hybrid DFT (HSE06) gives TmCdInCl₆ (space group P-31c) (remark: 4f levels left out) a calculated smallest valence-to-conduction band separation at the same k-point of 3.82 eV.